Cu [Fm-3m], W-Cl pair (W on Cu's site and Cl on Cu's site), 108-site supercell, 4.92 Å apart, on lattice sites 5.05 Å apart, sharing 1 host neighbour | PBEsol on rescaled r²SCAN geometries (remark: the same calculation in r2SCAN missed its lab check on indium's pairs in Cu and Ag) | binding energy E_b (positive values indicate an attractive interaction) 0.081 eV